DFT results

PBE0@PBE run on berlinite (AlO4P) in P3121, (0001) biaxial strain, ε = +1.6% finished: theoretical band-gap energy = 8.30 eV [measured: unstrained AlO4P (phase not stated): optical gap = 8.1 eV]
DFT (PBEsol) run on ordered FeSe0.75Te0.25 in Pmm2, +2% biaxial strain in (001), no Poisson relaxation finished: density of states at the Fermi level = 1.126 states/eV per atom, maximum local spin moment = 2.160 μ_B, average in-plane stress (σxx + σyy)/2 (tensile > 0) = 3.317 GPa
DFT (PBEsol) run on MgO7Zn6 in C2/m, uniaxial strain ∥ [010]: -2.4% (remark: doubtful) finished: hole eff. mass (directional harmonic avg.) = 0.861 mₑ
PET-OMat-S (machine-learned potential) run on CuNiRu2 in Cm (remark: without LO-TO splitting) finished: maximum zone-center phonon frequency (no LO-TO splitting) = 271 cm^-1
DFT (PBEsol) run on PtPdGe2 in P21/m, +3% uniaxial strain along [010], other dimensions held finished: electronic density of states near the Fermi level (within about 0.2 eV) = 0.271 states/eV per atom, E(ε) − E(0) = 8.086 meV per atom, σ (uniaxial, tension positive) = 5.515 GPa
PET-OMAD-S (machine-learned potential) run on Ge7Si5 in P3m1, (10-10) biaxial strain, ε = -1.5% finished: E(ε) − E(0) = 4.854 meV per atom, average in-plane stress (σxx + σyy)/2 (tensile > 0) = -2.450 GPa
PBEsol+D3 run on zinc-blende AlP in F-43m, -0.8% uniaxial strain along [110] finished: E(ε) − E(0) = 0.501 meV per atom, σ (uniaxial, tension positive) = -0.986 GPa
HSE06@PBE run on ZrO2 in Pca21, -0.5% biaxial strain in the (001) plane finished: theoretical band-gap energy = 5.92 eV [measured: unstrained ZrO2 (phase not stated): band gap = 5.8 eV]